Simulation summary

Crystal	Space group	Case	Method	(-/+) charge transition level above the VBM [eV]	(-/+) charge transition level below the CBM [eV]
monoclinic SrCa3Hf4O12	Pm	lithium at the strontium position (LiSr)	HSE06	0.75	5.32